Calculated properties

orthorhombic Ca$_2$GaGe (Amm2, No. 38) by DFT-PBEsol -> crystallographic density D$_x$ 3.733 g/cm³, ⟨d$_{NN}$⟩ 2.839 angstrom, unit-cell parameter a 4.105 angstrom, unit-cell parameter b 4.397 angstrom, unit cell dimension c 10.97 angstrom, average Ge-site bond length (2 nearest neighbors) 2.576 angstrom